Simulation summary

When an ordered monolayer of the phosphonic acid C8H19O3P (R-PO(OH)2 → RPO3* + H2, R = octyl) on bare (110)-oriented molybdenum surface (4.77 molecules per nm², 1 per cell) is calculated with BEEF-vdW on rev-vdW-DF2 geometries (remark: this kind of calculation missed its lab check; such changes were mostly too negative), the work function shift ΔΦ on coating is -1.10 eV. We ran rev-vdW-DF2 on an ordered monolayer of the phosphonic acid C6H7O3P (R-PO(OH)2 → RPO3H* + ½ H2, R = phenyl) on bare (100)-oriented copper surface (3.94 molecules per nm², 2 per cell) (remark: this kind of calculation missed its lab check; such changes were mostly too negative) and found that its work function shift ΔΦ on coating is -1.77 eV.